Calculated properties

At the DFT (r2SCAN) level, Mg4AuIn [Pmmm] shows an Au 5d orbital occupancy per atom of 9.8, an occupied Au 5d band center relative to the Fermi level of -4.94 eV, an In 5s orbital occupancy per atom of 1.6, an occupied In 5s band center relative to the Fermi level of -5.49 eV, an In 5p orbital occupancy per atom of 3.4 and an occupied In 5p band center relative to the Fermi level of -2.16 eV.

According to r²SCAN+rVV10, tetragonal Fr2O5Pu [P4/mmm] has a basal-plane hole effective mass of 2.8 m_e and a c-axis hole effective mass of 2.6 m_e.

At the DFT (r2SCAN) level, Sm3Rh [Pnma] shows a mean Bader basin volume V_Bader of Sm of 27.2 Å³ and a mean Bader basin volume V_Bader of Rh of 32.2 Å³.

As measured, BaTa2O6 (orthorhombic) has a band gap of 4.1 eV. According to hybrid DFT (HSE06), tetragonal barium metatantalate [P4/mmm] has a calculated VBM–CBM gap of 3.66 eV.

At the r²SCAN+rVV10 level, monoclinic AcCa2KTe4 [P2/m] shows an electron effective mass along [101] of 0.29 m_e, a me*[010] of 0.31 m_e and an electron effective mass along [10−1] of 3.9 m_e.

According to hybrid DFT (HSE06), cubic GeIrMnRu [F-43m] has a calculated VBM–CBM gap of 0.00 eV.

At the DFT (r2SCAN) level, hexagonal La2P3Pd6 [P-62m] shows an interband ε2 at 0.5 eV of 58, an interband ε2 at 0.75 eV of 33, an interband ε2 at 1 eV of 27, an interband ε2 at 1.25 eV of 29, an interband ε2 at 1.5 eV of 21 and an interband ε2 at 2 eV of 19.

According to DFT (r2SCAN), Hf2ON2 [P1] has a B/G ratio of 2.09, a longitudinal acoustic velocity of 5.94 km/s, a vt of 3.21 km/s, an average speed of sound of 3.59 km/s, a θD of 458 K and a minimal lattice thermal conductivity (k_min) of 1.3 W/(m K).

At the r²SCAN+U level, rhombohedral Cs2MoO12U3 [R-3m] shows a basal-plane hole effective mass of 1.7 m_e and a c-axis hole effective mass of 1.1 m_e.

At the DFT (r2SCAN) level, Rb2NbF6 [P-3m1] shows an EFG Vzz (Rb) of -2.50 ×10²¹ V/m², an EFG asymmetry (Rb) of 0.00, an absolute value of the nuclear quadrupole coupling constant of rubidium of 8.08 MHz, a highest nuclear quadrupole resonance frequency of rubidium of 4.04 MHz, an EFG Vzz (Nb) of -9.23 ×10²¹ V/m² and an EFG asymmetry (Nb) of 0.00.

According to r²SCAN+rVV10, rhombohedral NpRb4S8Tb3 [R-3m] has a μ_Np (excl. 4f moments) of 3.62 μB.

At the r²SCAN+rVV10 level, hexagonal Bi3Ca2Sn3 [P-62m] shows a smallest tin–tin separation d_min of 3.03 Å, a shortest Sn–Bi distance of 3.25 Å and a shortest Ca–Sn distance of 3.27 Å.

According to DFT (r2SCAN), monoclinic Ga5Pt11 [P2/m] has a formation energy per atom of -0.54 eV/atom.

According to hybrid DFT (HSE06), orthorhombic CoF5Fe [Immm] has a calculated VBM–CBM gap of 3.60 eV.

According to DFT (r2SCAN), monoclinic CoRhV [Cm] has a ρλ figure of merit along the worst transport axis of 16.9 ×10⁻¹⁶ Ω m² and a spin polarization of the current of -22 %.

At the r²SCAN+rVV10 shifted to the HSE06 gap level, monoclinic C12H16O2 [P21/c] shows a refractive index at 589 nm for light polarized along b of 1.65, a principal refractive index at 589 nm (axis inclined 22° to c) of 1.66 and a n (λ = 589 nm, E at 58° to a) of 1.69.

According to DFT (r2SCAN), tetragonal CHfInZr2 [P4/mmm] has a single-crystal elastic constant C11 of 270 GPa, a single-crystal elastic constant C12 of 74.5 GPa, a single-crystal elastic constant C13 of 78.5 GPa, a single-crystal elastic constant C33 of 290 GPa, a single-crystal elastic constant C44 of 75.1 GPa and a single-crystal elastic constant C66 of 62.8 GPa.

At the DFT (r2SCAN) level, hexagonal Ni3ScSi2 [P6/mmm] shows a calculated VBM–CBM gap of 0.00 eV.

According to r²SCAN+rVV10, tetragonal Bi3Ca4La2O2 [I4/mmm] has a ħω_p (intraband, unscreened) of 2.17 eV, a lowest unscreened intraband plasma energy over electric-field directions of 0.09 eV, an energy of the lowest plasmon mode of 8.86 eV, an interband transition threshold of 0.56 eV, an opaque-surface solar absorptance α_sol of 70 % and a visible transmittance T_vis at a film thickness of 10 nm of 44 %.

At the r²SCAN+rVV10 level, trigonal CsI6ScSn [P312] shows an average volume per atom of 48.7 Å3/atom.

According to r²SCAN+U, monoclinic Al7Bi4FeO18 [P2] has a G of 73.8 GPa, an E-modulus of 183 GPa, a Poisson's ratio ν of 0.24, a mass density of 6.22 g cm⁻³, a hydrostatic bulk modulus of 116 GPa and a universal elastic anisotropy (AU) of 0.32.

At the DFT (r2SCAN) level, tetragonal CoRu4Sc5 [P4/mmm] shows a mean net atomic charge of Sc from Bader analysis of 1.47 e, a mean net atomic charge of Co from Bader analysis of -1.26 e and a mean net atomic charge of Ru from Bader analysis of -1.52 e.

According to DFT (r2SCAN), trigonal uranium sesquinitride [P-3m1] has a bulk modulus B of 201 GPa.

According to DFT (r2SCAN), SrO [P63/mmc] has a mean Bader basin volume V_Bader of Sr of 17.3 Å³ and a mean Bader basin volume V_Bader of O of 16.6 Å³.

At the DFT (r2SCAN) level, La5Ag4Zn [P4/mmm] (remark: metallic, and in good metals electrons carry most of the heat) shows a B/G ratio of 2.70, a longitudinal acoustic velocity of 3.34 km/s, a vt of 1.66 km/s, an average speed of sound of 1.86 km/s, a θD of 184 K and a minimal lattice thermal conductivity (k_min) of 0.41 W/(m K).

At the DFT (r2SCAN) level, tetragonal InLaLi2O4 [I-42m] shows a basal-plane hole effective mass of 3.6 m_e and a c-axis hole effective mass of 3.7 m_e.

At the DFT (r2SCAN) level, tetragonal AuBa4Sr3 [P4/mmm] shows a logarithmic volume derivative of the magnetic moment of -0.35 and a hydrostatic bulk modulus of 13.3 GPa.

According to DFT (r2SCAN), Li4La3Ge4 [Immm] has a smallest germanium–germanium separation d_min of 2.51 Å, a smallest lithium–lithium separation d_min of 2.65 Å, a shortest Li–Ge distance of 2.69 Å, a shortest La–Ge distance of 3.17 Å and a shortest Li–La distance of 3.18 Å.

At the DFT (r2SCAN) level, orthorhombic triiron boride [Cmcm] shows an EFG Vzz (B) of 0.32 ×10²¹ V/m², an EFG asymmetry (B) of 0.82, an absolute value of the nuclear quadrupole coupling constant of boron of 0.319 MHz and a highest nuclear quadrupole resonance frequency of boron of 0.176 MHz.

At the DFT (r2SCAN) level, hexagonal Al3Hf2Mg [P63/mmc] shows a logarithmic volume derivative of the magnetic moment of 1.68 and a hydrostatic bulk modulus of 111 GPa.

At the DFT (r2SCAN) level, orthorhombic CaIr2La3 [Ibam] shows a ρλ figure of merit along the worst transport axis of 38.9 ×10⁻¹⁶ Ω m².

According to DFT (r2SCAN), orthorhombic Al3CoHf [Pnma] has a ρλ figure of merit along the worst transport axis of 33.0 ×10⁻¹⁶ Ω m².